According to r2SCAN+rVV10, a free-standing (112) film of 8 cation layers cut from tetragonal (P42/nmc) HfO2 (indexed on a 3.6 × 3.6 × 5.2 Å cell, with 1 HCl taken up on each face per 36 Å² cell) (remark: not checked against measurements; it may have no barrier to the lower form; only metastable) has a layer-averaged bond length for cation layer 1 (layer 1 outermost, both faces averaged) of 2.114 angstrom, a layer-averaged bond length for cation layer 2 (layer 1 outermost, both faces averaged) of 2.099 angstrom, a layer-averaged bond length for cation layer 3 (layer 1 outermost, both faces averaged) of 2.164 angstrom and a layer-averaged bond length for cation layer 4 (layer 1 outermost, both faces averaged) of 2.130 angstrom. At the r2SCAN+rVV10 level, a slab model of the monoclinic ZrO<sub>2</sub> (110) surface (P21/c, free-standing, 7 cation layers) (bare surfaces) (remark: not checked against measurements) shows an average bond length d<sub>avg</sub> in cation layer 1 counted from the side where the vacuum level is higher of 2.051 angstrom, an average bond length d<sub>avg</sub> in cation layer 2 counted from the side where the vacuum level is higher of 2.154 angstrom, an average bond length d<sub>avg</sub> in cation layer 3 counted from the side where the vacuum level is higher of 2.143 angstrom, an average bond length d<sub>avg</sub> in cation layer 4 counted from the side where the vacuum level is higher of 2.142 angstrom, an average bond length d<sub>avg</sub> in cation layer 5 counted from the side where the vacuum level is higher of 2.136 angstrom and an average bond length d<sub>avg</sub> in cation layer 6 counted from the side where the vacuum level is higher of 2.138 angstrom.